First-principles data

| crystal | space group | system | method | remark | result |
|---|---|---|---|---|---|
| Cu | Fm-3m | ordered alloy formed by replacing 1 out of every 16 Cu atoms with Pb, Cu15Pb, no net charge, symmetry Im-3m, stretched along [110], other stresses zero | r²SCAN | - | distance between the Cu-Cu neighbours that the load stretches most (at 0% tensile strain) 2.495 Å; distance between the Cu-Cu neighbours that the load stretches most (at 1% tensile strain) 2.526 Å; distance between the Cu-Cu neighbours that the load stretches most (at 2.5% tensile strain) 2.573 Å; distance between the Cu-Cu neighbours that the load stretches most (at 5% tensile strain) 2.659 Å; distance between the Cu-Cu neighbours that the load stretches most (at 6.2% tensile strain) 2.702 Å; distance between the Cu-Cu neighbours that the load stretches most (at 6.8% tensile strain) 2.724 Å |
| clean InAs(110) surface | - | C atom (in C2H6Al; bonded to 3 H and Al; C-Al 1.98 Å) of the adsorbed product of the step AlMe3 → AlMe2* + Me*, at a coverage of 0.64/nm² | HSE06 ΔSCF on r²SCAN+rVV10 geometries | not checked against measurements; the product may have lower forms | core-level C 1s binding-energy shift (relative to C bonded to 3 H and Al in gaseous AlMe3) -1.17 eV |
| homogeneous gas reaction of Pt(CH3)2(CO) with N2O yielding PtO(CH3)2(CO) and N2 by transfer of an oxygen atom | - | - | ωB97X-D3(BJ) | - | Hirshfeld charge on the Pt in the first reactant 0.26 e; N-O distance (reacting bond in the second reactant) 1.18 Å; N-O Mayer bond order (reacting bond in the second reactant) 1.74; Hirshfeld charge on the N at the reaction site in the second reactant 0.22 e |
| gas-phase reaction WO2Cl2 + CH3SH → WO2(CH3S)Cl + HCl | - | - | transition-state theory with Eckart tunneling on PBE0-D3(BJ)//ωB97X-D3(BJ) | the same calculation in ωB97M-V missed its lab check on rates | log10 of the rate constant in cm³ molecule⁻¹ s⁻¹ (100 °C, high-pressure limit) -20.4; log10 of the rate constant in cm³ molecule⁻¹ s⁻¹ (200 °C, high-pressure limit) -19.2; log10 of the rate constant in cm³ molecule⁻¹ s⁻¹ (300 °C, high-pressure limit) -18.3; log10 of the rate constant in cm³ molecule⁻¹ s⁻¹ (400 °C, high-pressure limit) -17.7 |
| near-interface O_i at the GaN(0001)/Al2O3 interface | - | 0.0 Å into the GaN from interface 2, the N face, (000-1), of GaN against Al2O3, bonded to 3 Ga at charge +2, bonded to 3 Al at charge -2 | r²SCAN | one site in one model; a metastable level in HSE06; not converged with the cell's size; its depth differs with its charge; the same calculation in HSE06 missed its lab check | transition level above valence band of GaN (-1/-2) 0.38 eV |
| F-43m ZnTe with [Li_Zn] = 1.1×10²¹ cm⁻³ (6.25% of Zn sites) | - | ordered doping with neutral centers, lattice parameters constrained to undoped r2SCAN+rVV10 values, excluding spin-orbit coupling | LAK on r²SCAN geometries | the same calculation in HSE06 missed its lab check | rise of the absorption edge 0.515 eV; optical effective mass of the holes 0.579 m_e; unscreened plasma energy 1.63 eV |
| orthorhombic NiAl3 | Pnma | cementite structure with lattice parameters c < a < b, shear on the (010) plane in the [001] direction, remaining stresses relaxed to zero | r²SCAN | - | strain energy (at 1.4% shear strain) 0.8 meV/atom; strain energy (at 3.5% shear strain) 5.0 meV/atom; strain energy (at 7% shear strain) 19.3 meV/atom; strain energy (at 10.5% shear strain) 41.2 meV/atom; strain energy (at 14% shear strain) 67.9 meV/atom; strain energy (at 15.8% shear strain) 82.4 meV/atom |
| sapphire (Al2O3) | - | point defect Pt_i, charge +1, spin 1/2, about C1 symmetry, nucleus: O with 3 Al at 1.84 to 2.06 Å and 1 Pt at 2.05 Å, 2.05 Å from the atom with the most spin | r²SCAN on HSE06 geometries | - | quadrupole coupling eQVzz/h of ¹⁷O -3.35 MHz; net spin on the atom (in its Voronoi cell) 0.098 electrons |
| Sb2Te3 | - | recoiling Te atom, tetradymite structure, bonded to 3 Sb, 140-atom cell at 0 K, at r2SCAN+rVV10's lattice, kicked along [-1 0.34 0.66 -0.45], 100° from pointing at a bonded neighbour, on a line that passes 1.7 Å from the Te atom 3.5 Å ahead, one trajectory after a recoil of 17.2 eV | r²SCAN molecular dynamics | - | potential energy over the perfect crystal's (at 881.63 fs) 6.42 eV |
| amorphous indium gallium oxide with an atomic In:Ga ratio of 1:2 | - | O atom (neighbours Ga at 1.87 Å (which has 4 O), Ga at 1.92 Å (4 O), In at 2.13 Å (4 O); 4.08 Å from the defect) at an O vacancy holding one H (charge 0; as H on metal; the missing O was bonded to 4 In; nearest metals In at 2.0 Å, In at 2.3 Å, In at 2.4 Å, Ga at 3.4 Å and Ga at 3.6 Å) | r²SCAN | not checked against measurements; a learned potential made the glass; it may ionize in a larger cell; this form is never the stable one in HSE06 | isotropic ¹⁷O hyperfine coupling -136 MHz; principal ¹⁷O hyperfine value (smallest in size) -131 MHz; principal ¹⁷O hyperfine value (middle in size) -132 MHz; principal ¹⁷O hyperfine value (largest in size) -146 MHz |
| amorphous gallium zinc oxide with an atomic Ga:Zn ratio of 2:1 | - | O atom (bonded to 3 Ga; 2.88 Å from the defect) at an O vacancy (charge 0; the missing O was bonded to 2 Ga and 1 Zn; nearest metals Ga at 1.4 Å, Ga at 1.6 Å, Zn at 2.4 Å, Ga at 3.1 Å and Ga at 3.3 Å) | LAK on r²SCAN geometries | such values missed their lab check; a learned potential made the glass | quadrupole coupling C_Q of ¹⁷O 5.73 MHz |
| Si | - | point defect Ir_Si, M_tot = 1 μ_B at q = 0, M_tot = 0 μ_B at q = -1 | r²SCAN | one charge would lose its carrier to a band; such values missed their lab check | relaxation energy (charge 0, from the geometry of charge -1) 0.13 eV; Huang Rhys factor (charge 0, from the geometry of charge -1) 8.2; effective phonon energy (charge 0, along the 0/-1 configuration coordinate) 16 meV; relaxation energy (charge -1, from the geometry of charge 0) 0.12 eV; Huang Rhys factor (charge -1, from the geometry of charge 0) 7.1; effective phonon energy (charge -1, along the 0/-1 configuration coordinate) 16 meV |
| Al7BN8 | Cm | Si on N's site, an ordered alloy, on the 2a site with 1 B + 3 Al neighbours at a mean 1.83 Å | r²SCAN | - | Bader charge of the Si atom (defect charge +5) 1.62 e; Bader charge of the Si atom (defect charge +4) 0.87 e; Bader charge of the Si atom (defect charge +3) 0.19 e; Bader charge of the Si atom (defect charge 0) -1.12 e; Bader charge of the Si atom (defect charge -1) -1.67 e |
| reaction MoH2(EtCp)2* → MoH2(cyclo[C(CHCH3)CHCHCHCH])(EtCp)* + H* on Mo(110) precovered with 1.7 (EtCp) per nm² | - | cell cross-section 1.75 nm^2 | harmonic transition-state theory on RPBE//rev-vdW-DF2 | may be too fast, as any rise to the separated fragments isn't counted | log10 of the reaction probability per collision from the gas (300 °C, if the layer doesn't block it) -10.3 |
| gaseous SiEt2 | - | name: diethylsilicon | binary-encounter-Bethe (BEB) theory on G0W0 levels//ωB97X-D3(BJ) | not checked against measurements | electron energy at the peak of the ionization cross section 66 eV |
| hydroxyl-covered monoclinic HfO2(-111) with OH densities of 2.3 nm⁻² (terminal) and 2.3 nm⁻² (bridging) | - | surface O atom (bonded to H and Hf, and to Ta of the adsorbate; 0.1 Å above the adsorbate-free surface's top heavy atom) beside the adsorbed product of the step O-H* + Ta(NMe2)5 → O-Ta(NMe2)4* + HNMe2, at a coverage of 0.76/nm² | HSE06 ΔSCF on r²SCAN+rVV10 geometries | its lab check passed, but had no case like this; the product may have lower forms | core-level O 1s binding energy (from the vacuum level of the adsorbate-free surface, calibrated to one measured line) 536.57 eV; core-level O 1s binding-energy shift (relative to the substrate's own line) 1.38 eV |